DFT results

compound  space group  case  method  remark  γ_surf [J/m2]
(101)-oriented Ac2CoN2 surface  I4/mmm, tetragonal  -  PBEsol  -  1.3
SrCaScRuO6  P21  (010) surface  r²SCAN  -  1.4
MnGe  P63/mmc  (11-24) surface  r²SCAN  -  1.3
AgSbSe  P-3m1  (0001) surface  r2SCAN+rVV10  -  0.2
(001)-oriented Mg3MoN4 surface  Fmm2, orthorhombic  -  r²SCAN  may be polar  1.6
(102)-oriented Fe5AlB2 surface  I4/mcm, tetragonal  -  r²SCAN  -  2.3
(110)-oriented BeInAlSiN4 surface  Pc, monoclinic  -  r²SCAN  may be polar  1.9
(110)-oriented Ag3VO4 surface  Pmn2_1, orthorhombic  -  r²SCAN  perhaps lowered by a distortion  0.3